DFT results

At the r2SCAN level, a neutral tin vacancy (site 2 of 3) in trigonal Pb₃SSe₅Sn₃ (No. 156) (36-atom cell) shows a mean outward shift of the defect site's first shell of neighbours of 0.168 Å and a largest shift of a host atom of 0.330 Å.